## gas-phase dissociation TiCpH → TiH + Cp
PBE0-D3(BJ)//ωB97X-D3(BJ) results
remark: not checked against measurements
bond dissociation energy at 0 K: 4.26 eV

## unimolecular decomposition of TiCl₂Br(g) to TiCl₂(g) and Br(g)
CCSD(T)//ωB97X-D3(BJ) results
remark: not checked against measurements
bond dissociation energy at 0 K: 3.88 eV

## gas-phase dissociation CMe2 → CMe + CH3
CCSD(T)//ωB97X-D3(BJ) results
remark: not checked against measurements; a ground state's spin is unsure
bond dissociation energy at 0 K: 3.48 eV

## gas-phase dissociation Cu(acac)(NCMe) → Cu(acac) + MeCN, NCMe: acetonitrile, acac: acetylacetonato
r2SCAN-D4//ωB97X-D3(BJ) results
remark: not checked against measurements
bond dissociation energy at 0 K: 1.48 eV

## the gas-phase dissociation SiF3(Me-amd) → SiF3 + Me-amd, Me-amd: N,N'-dimethylacetamidinato
B2GP-PLYP-D3(BJ)//ωB97X-D3(BJ) results
remark: not checked against measurements
bond dissociation energy at 0 K: 4.78 eV

## gas-phase dissociation GaH2(NMe2) → GaH2 + NMe2
PBE0-D3(BJ)//ωB97X-D3(BJ) results
remark: not checked against measurements
bond dissociation energy at 0 K: 3.29 eV

## gas-phase dissociation Hf(OMe)4(PH3) → Hf(OMe)3(PH3) + OCH3
ωB97M-V//ωB97X-D3(BJ) results
remark: not checked against measurements
bond dissociation energy at 0 K: 5.05 eV

## the gas-phase dissociation AlMe2(OSiH3) → AlMe(OSiH3) + CH3
ωB97M-V//ωB97X-D3(BJ) results
remark: not checked against measurements
bond dissociation energy at 0 K: 3.62 eV